DFT results

A sheet of AuBr (P42/ncm) (1 layer) was studied in DFT (LDA), where its electron affinity equals 3.62 eV.